{"formula": "Co₃GaZr₈", "sg": "P422", "xc": "LDA", "remark": "doubtful: it includes the strain energy of another functional's geometry", "energy of mixing from Zr2Co and Zr2Ga in the I4/mcm structure [meV/atom]": 28.69}